DFT results

With DFT (r2SCAN), we obtain for CuPd₆Ba₂Ge [C2/m] a mean Bader basin volume (Ba) of 25.8 Å³, a mean Bader basin volume (Pd) of 21.5 Å³, a mean Bader basin volume (Cu) of 16.2 Å³ and a mean Bader basin volume (Ge) of 16.8 Å³.

Calculations on PtAgZn6 [P-6m2] with DFT (r2SCAN) yield a mean Bader basin volume (Pt) of 20.7 Å³, a mean Bader basin volume (Ag) of 17.4 Å³ and a mean Bader basin volume (Zn) of 12.7 Å³.

Calculations on VLaAs₃ [Pbcm] with DFT (r2SCAN) yield a mean Bader basin volume (La) of 21.5 Å³, a mean Bader basin volume (V) of 10.6 Å³ and a mean Bader basin volume (As) of 24.3 Å³.

Calculations on UCa₂O₅ [P2₁/c] with DFT (r2SCAN) yield a mean Bader basin volume (Ca) of 12.3 Å³, a mean Bader basin volume (U) of 14.3 Å³ and a mean Bader basin volume (O) of 15.5 Å³.